r²SCAN predicts that BaAgAuS2 (Cmme) has a calculated band-gap energy of 1.12 eV.

r²SCAN predicts that Gd3Sn7 (Cmmm) has a mean Bader atomic volume of gadolinium of 19.4 Å3 and a mean Bader atomic volume of tin of 29.4 Å3.

r²SCAN predicts that MgZr6Zn23 (Fm-3m) has an imaginary part of the interband dielectric function at 0.5 eV of 87, an imaginary part of the interband dielectric function at 0.75 eV of 45, an imaginary part of the interband dielectric function at 1 eV of 36, an imaginary part of the interband dielectric function at 1.25 eV of 30, an imaginary part of the interband dielectric function at 1.5 eV of 23 and an imaginary part of the interband dielectric function at 2 eV of 21.

r²SCAN+rVV10 predicts that ZnPt3O8 (R-3m) has a G-modulus of 42.8 GPa, a tensile modulus of 110 GPa, a Poisson's ratio (μ) of 0.29, a calculated density of 9.30 g/cm3, a B of 57.0 GPa and a universal anisotropy index (5G_V/GR + KV/KR − 6) of 6.4.

r²SCAN gives Na4Y3InO8 (R-3m) a mn* parallel to the (001) plane of 0.35 m_0 and a me*[001] of 0.55 m_0.

r²SCAN+rVV10 gives C16H14N4OS (P-1) a mean net atomic charge of C from Bader analysis of 0.12 e, a mean net atomic charge of H from Bader analysis of 0.06 e, a mean net atomic charge of O from Bader analysis of -1.19 e, a mean net atomic charge of N from Bader analysis of -0.43 e and a mean net atomic charge of S from Bader analysis of 0.20 e.

r²SCAN+rVV10 predicts that Cs2CuRuCl6 (P-3m1) has a V/N of 25.7 Å³ per atom.

r²SCAN predicts that Y2Ir3Ge (P6_3/mmc) has a Drude plasma energy ħΩ_p of 3.31 eV, a root-mean-square Fermi velocity of 3.50 ×10⁵ m/s, an interconnect figure of merit ρλ of 17.1 ×10⁻¹⁶ Ω m², an ωp,min of 2.75 eV, a largest principal value of ωp of 4.22 eV and a ρ × λ (best axis) of 11.5 ×10⁻¹⁶ Ω m².

r²SCAN+rVV10 gives ordered Sr0.375Ca0.625Te (R-3m) an electron effective mass mn* (density of states) of 0.74 m_0, a 300 K effective density of conduction-band states NC of 1.6e+19 cm^-3, an energy of the next conduction band above the lowest one of 0.01 eV, an effective mass of holes of 0.62 m_0, a valence band DOS mass of 1.0 m_0 and a valence-band effective DOS at 300 K of 2.6e+19 cm^-3.

r²SCAN+rVV10 predicts that Bi3InSe6 (Cmc21) has an average electron effective mass of 0.35 m_0.

r²SCAN predicts that ScIrPtZn (F-43m) has a Drude plasma energy ħΩ_p of 3.81 eV, a root-mean-square Fermi velocity of 5.99 ×10⁵ m/s and an interconnect figure of merit ρλ of 23.0 ×10⁻¹⁶ Ω m².

r²SCAN+rVV10 predicts that Cu2GeTe3 (Imm2) (remark: metallic, and in good metals electrons carry most of the heat) has an electronic thermal conductivity at 300 K from the Wiedemann–Franz law (PBEsol+SOC) of 9.8 W m⁻¹ K⁻¹, a K/G of 2.31, a speed of longitudinal sound waves of 3.89 km s⁻¹, a transverse acoustic velocity of 2.04 km s⁻¹, an average sound velocity of 2.28 km s⁻¹, a Debye temperature of 228 K and a minimum phonon thermal conductivity of 0.50 W m⁻¹ K⁻¹.